{"formula": "rhombohedral Ag-Cu compound Ag2Cu3", "sg": "R-3m", "xc": "PBEsol", "remark": "without LO-TO splitting", "ω_max(Γ) [cm-1]": 301}
{"formula": "rhombohedral In4AlAs4Sb", "sg": "R3m", "xc": "GW (G0W0 from r2SCAN)", "remark": "doubtful: the result may have an error that comes from the set-up or the analysis", "calculated lowest direct band-gap energy E_dir [eV]": 0.520}
{"formula": "titanium(IV) oxide(B)", "case": "under uniaxial strain of +1% in the [010] direction", "observed": "TiO2 (TiO2 (B), C2/m): band gap = 3.0 eV (n-type)", "xc": "GFN1-xTB (tight binding)", "calculated energy gap [eV]": 2.1}
{"formula": "monoclinic copper aluminum nickel oxide Cu3AlNi2O6", "sg": "C2/m", "xc": "PET-OMat-S (machine-learned potential)", "bulk modulus K [GPa]": 140}
{"formula": "triclinic LuAsSSe3", "sg": "P1", "xc": "PBEsol", "average volume per atom [Å³ per atom]": 23}
{"formula": "paramontroseite vanadium(IV) oxide", "xc": "PBEsol", "min. optical phonon freq. at Γ (imag. as negative) [cm-1]": 55.34}
{"formula": "tetragonal hafnium germanide Hf2Ge", "sg": "I4/mcm", "case": "(001) biaxial strain, ε = -2%", "xc": "r2SCAN+SOC", "remark": "doubtful", "strain energy [meV/atom]": 15.61}
{"formula": "monoclinic Mo-Al compound Mo2Al3", "sg": "C2/m", "xc": "SevenNet-l3i5 (machine-learned potential)", "remark": "doubtful: it relaxed to a cell whose proportions differ from the given one's by over 8%", "G_VRH [GPa]": 38.50, "E_VRH [GPa]": 105.2, "Poisson's ratio (Voigt–Reuss–Hill average)": 0.366, "polycrystalline P-wave velocity [km s⁻¹]": 5.605, "shear sound speed (polycrystalline) [km s⁻¹]": 2.574, "Debye temperature Θ_D from the average sound velocity [K]": 345.6}
{"formula": "tetragonal Mg-Rh-Ag compound Mg4RhAg", "sg": "P4/mmm", "xc": "PBEsol", "min. optical phonon freq. at Γ (imag. as negative) [cm-1]": 64.24, "300 K lattice-scattering resistivity in the basal plane [uOhm cm]": 6.114, "c-axis ρ_e-ph at 300 K [uOhm cm]": 7.523, "e-ph coupling constant": 0.187, "mean free path of electrons at 300 K [nm]": 22.62}
{"formula": "trigonal strontium ruthenium iridium selenide SrRuIrSe6", "sg": "P312", "xc": "optB88-vdW", "E_form [eV per atom]": -0.5}
{"formula": "cubic cobalt aluminum silicide Co2AlSi", "sg": "Fm-3m", "xc": "HISS", "remark": "without LO-TO splitting", "ω_max(Γ) [cm-1]": 381}
{"formula": "orthorhombic Mo-Co compound MoCo2", "sg": "Immm", "case": "+3% (001) biaxial strain, out-of-plane dimension fixed", "xc": "PBEsol+DMFT", "largest persistent d-electron local moment in the paramagnet [Bohr magnetons]": 0.491, "largest unscreened (instantaneous) d-shell local moment [Bohr magnetons]": 1.789, "QP mass enhancement": 1.802}
{"formula": "monoclinic Cd2Hg3STe4", "sg": "Cm", "xc": "LDA", "E_form [eV per atom]": -0.3}
{"formula": "hexagonal NbS (niobium(II) sulfide)", "sg": "P-6m2", "xc": "optB88-vdW", "min. optical phonon freq. at Γ (imag. as negative) [cm-1]": 341.8}
{"formula": "orthorhombic Ca-Ni-Pd-In compound Ca6Ni2PdIn3", "sg": "Cmmm", "xc": "r2SCAN", "average volume per atom [Å³ per atom]": 24}
{"formula": "CPb3", "sg": "P3m1", "xc": "HISS", "calculated energy gap [eV]": 0.0}